- trigonal LiP₂ScZn in P3m1: HSE06 calculated least direct gap 1.82 eV
- rhombohedral F₃RbSn in R3c: r²SCAN (remark: without LO-TO splitting) highest zone-center phonon 474 cm⁻¹
- orthorhombic Ca₂CdPd₂ in Immm: phonons alone in PBEsol, at 300 K mean free path of electrons at 300 K 19.1 nm
- monoclinic O₄PSb in P2₁/m: HSE06 calculated band gap 5.50 eV